Calculated properties

Calculations on electrons in zircon-type terbium phosphate with r2SCAN+SOC yield a maximum power factor per unit relaxation time (PF/τ) at 300 K of 20 ×10¹⁰ W/(m K² s), a maximum power factor per unit relaxation time (PF/τ) at 600 K of 44 ×10¹⁰ W/(m K² s) and a maximum power factor per unit relaxation time (PF/τ) at 900 K of 60 ×10¹⁰ W/(m K² s).
With r2SCAN+SOC, we obtain for holes in Hf2Ni2GaBi (space group I-42d, #122) (remark: The undoped crystal's own electrons and holes change the coefficient by 10 μV/K or more up to 10¹⁹ per cm³ at 600 K and up to 10²⁰ at 900 K, and the second set's often at heavier doping and lower temperature too. Those values, of which some even have their sign reversed, hang on the gap, and on giving electrons and holes the same relaxation time. HSE06 gives these bands a gap of 0.42 eV) a maximum power factor per unit relaxation time (PF/τ) at 300 K of 17 ×10¹⁰ W/(m K² s), a maximum power factor per unit relaxation time (PF/τ) at 600 K of 39 ×10¹⁰ W/(m K² s) and a maximum power factor per unit relaxation time (PF/τ) at 900 K of 53 ×10¹⁰ W/(m K² s).
Calculations on electrons in erbium oxysulfide (space group P-3m1, #164) with HSE06 hybrid DFT yield a maximum power factor per unit relaxation time (PF/τ) at 300 K of 8.5 ×10¹⁰ W/(m K² s), a maximum power factor per unit relaxation time (PF/τ) at 600 K of 25 ×10¹⁰ W/(m K² s) and a maximum power factor per unit relaxation time (PF/τ) at 900 K of 46 ×10¹⁰ W/(m K² s).
Calculations on holes in MgSnP2 (space group I-42d, #122) with HSE06+SOC yield a maximum power factor per unit relaxation time (PF/τ) at 300 K of 15 ×10¹⁰ W/(m K² s), a maximum power factor per unit relaxation time (PF/τ) at 600 K of 46 ×10¹⁰ W/(m K² s) and a maximum power factor per unit relaxation time (PF/τ) at 900 K of 74 ×10¹⁰ W/(m K² s).
Calculations on holes in Na2AgSb (space group Cmcm, #63) with HSE06+SOC yield a maximum power factor per unit relaxation time (PF/τ) for Seebeck magnitudes ≥ 100 μV/K at 300 K of 6.3 ×10¹⁰ W/(m K² s).
With HSE06 hybrid DFT, we obtain for holes in LiErS2 (space group R-3m, #166) a maximum power factor per unit relaxation time (PF/τ) at 300 K of 10 ×10¹⁰ W/(m K² s), a maximum power factor per unit relaxation time (PF/τ) at 600 K of 34 ×10¹⁰ W/(m K² s) and a maximum power factor per unit relaxation time (PF/τ) at 900 K of 61 ×10¹⁰ W/(m K² s).
With HSE06+SOC, we obtain for electrons in LiSr2SiO4F (space group P2_1/m, #11) a maximum power factor per unit relaxation time (PF/τ) at 300 K of 2.8 ×10¹⁰ W/(m K² s), a maximum power factor per unit relaxation time (PF/τ) at 600 K of 7.8 ×10¹⁰ W/(m K² s) and a maximum power factor per unit relaxation time (PF/τ) at 900 K of 14 ×10¹⁰ W/(m K² s).
Calculations on holes in beta′-arsenic tritelluride with HSE06 hybrid DFT yield a maximum power factor per unit relaxation time (PF/τ) at 300 K of 17 ×10¹⁰ W/(m K² s), a maximum power factor per unit relaxation time (PF/τ) at 600 K of 49 ×10¹⁰ W/(m K² s) and a maximum power factor per unit relaxation time (PF/τ) at 900 K of 84 ×10¹⁰ W/(m K² s).